amorphous SiO2 with 4.1 OH per nm², reaction O-[C5H15N2Si]* + Hf(NMe2)4 → O-Hf(NMe2)3* + [C5H15N2Si]NMe2 (Hf(NMe2)4 = tetrakis(dimethylamido)hafnium) at a full inhibitor layer of tris(dimethylamino)(methyl)silane (bound by SiMe(NMe2)3 + H* → SiC5H15N2* + C2H7N; 1.4 per nm²), less one molecule per cell,, 1.45 nm² cell, gas at 10 Pa | transition-state theory on optB88-vdW//r2SCAN+rVV10 (remark: not checked against measurements; one patch of a glass that a learned potential made; the slab has a lower form; with estimated vibrations) | log10(k/s⁻¹) from the adsorbed state at 250 °C: -10.1